Computed values

With r2SCAN+rVV10, we obtain for Pb2Sn6Se7S in Cm an electron effective mass of 0.20 electron masses.